Computed values

v2-sregTM gives a (100) film of Hf2In5 (about 10 Å thick, with Tl for the outermost In) a work function of 3.84 eV.
HSE06 gives a (110) film of HfZr2Ag (about 9 Å thick, with Nb for the outermost Zr) a work function of 3.74 eV.
PBEsol gives the (10-10) surface of ordered Hf0.5Ti0.5N (P-3m1, no. 164) (3.6 Å slab) a work function of 3.45 eV.
LDA predicts that the (110) surface of PdTa5 (P4/mmm, no. 123) (7.0 Å slab) has a work function of 4.50 eV.